Computed values

We ran DFT-HSE06 on N_O near the a-HfO₂/a-InGa₃Zn₂O₈ interface (0.6 angstroms inside the InGa₃Zn₂O₈ (amorphous) from interface 1) (remark: one site in one model; a metastable level; the glass itself may hold the carrier; includes a wider rearrangement of the stack; an unsure charge correction; this method missed its lab check) and found that its thermodynamic transition level ε(+5/+4) relative to the valence band maximum of amorphous InGa₃Zn₂O₈ is 2.67 eV.

We ran TASK on W_Ga near the a-Al₂O₃/a-InGa₃Zn₂O₈ interface (z = 0.6 Å into a-InGa₃Zn₂O₈ (z = 0 at interface 1), bonding neighbors: 4 O) (remark: one site in one model; the glass itself may hold the carrier; includes a wider rearrangement of the stack; a lower state of another sort isn't counted; not converged with the cell's size) and found that its thermodynamic transition level ε(+3/+1) relative to the valence band maximum of amorphous InGa₃Zn₂O₈ is 2.63 eV.